Simulation summary

compound	symmetry	system	theory	remark	distance from the Ta atom to its nearest neighbour, O (charge -2) [Å]	distance from the Ta atom to its nearest neighbour, O (charge -3) [Å]
ZrSiO4	I41/amd	interstitial tantalum	HSE06 hybrid DFT	this charge state isn't settled	2.19	2.19